{"compound": "rhombohedral AgCrSe2 (silver chromium diselenide)", "space_group": "R3m", "system": "Pb replacing Ag (Pb_Ag), under +1% of biaxial strain in the (0001) plane, 1 in 7", "method": "r²SCAN+rVV10", "total magnetic moment per cell [Bohr magnetons]": 22, "highest spin magnetic moment among all atomic sites [Bohr magnetons]": 3.144}
{"compound": "Hf2ZrSe6", "space_group": "R-3", "system": "neutral Hf vacancy, 36-atom cell", "method": "PBE+D3(BJ)", "remark": "doubtful: the moment doesn't fit the electron count, so bands are partly filled on this k-mesh", "total magnetic moment per cell [Bohr magnetons]": 0.802, "highest spin magnetic moment among all atomic sites [Bohr magnetons]": 0.065}